Crystal, System, Theory, Remark, ¹⁷O NMR quadrupolar coupling parameter C_Q [MHz]
a-GaZnO (Ga:Zn = 5:1), "O atom (bonded to 3 Ga and 1 Zn at 1.87 to 2.14 Å), non-defective cell, melt-quench realization 1", r2SCAN with semicore states, such values missed their lab check; a learned potential made the glass, 1.84